* tetragonal Al2O6PbSr in #123, under 6 GPa: PBEsol electronic DOS in a window of about ±0.2 eV centered on the Fermi energy 0.505 states/eV per atom
* orthorhombic Mo2Re in #69, (001) plane strained biaxially by +2%: LDA (VWN) electronic DOS in a window of about ±0.2 eV centered on the Fermi energy 0.904 states/eV per atom, mean Fermi velocity ⟨vF⟩ 6.386 10⁵ m/s